First-principles data

According to PET-OMAD-S+D3(BJ) (machine-learned potential), 2H-SnS2 (P-3m1) (+1.6% biaxial strain in the (0001) plane) has an energy difference ΔE with respect to the unstrained lattice of 4.605 meV atom⁻¹ and an average in-plane stress (tensile positive) of 2.143 GPa.

According to MACE-MPA-0 (machine-learned potential), orthorhombic TaZrHf6N8 (#42) (+3% (100) biaxial strain) has an energy difference ΔE with respect to the unstrained lattice of 32.85 meV atom⁻¹ and an average in-plane stress (tensile positive) of 14.26 GPa.

According to GFN1-xTB (tight binding), SnGe (Imm2) (+2% uniaxial strain along [010]) has an energy difference ΔE with respect to the unstrained lattice of 1.907 meV atom⁻¹ and a uniaxial stress (tension positive) of 1.166 GPa.

According to MACE-MPA-0 (machine-learned potential), monoclinic ordered Hf0.5Ti0.5Si (#11) (uniaxial [001] strain of -2.4%, laterally clamped) has an energy difference ΔE with respect to the unstrained lattice of 6.707 meV atom⁻¹ and a uniaxial stress (tension positive) of -5.670 GPa.